Calculated properties

formula; symmetry; case; functional; result
TaSi2; -; (001) film, about 8 Å thick; DFT (PBEsol); work function 4.15 eV
TaW2C3 (tantalum tungsten carbide); P-6m2, #187; (11-20) facet, 4.4 Å thin film; DFT (PBEsol); E_surf 3.81 J/m2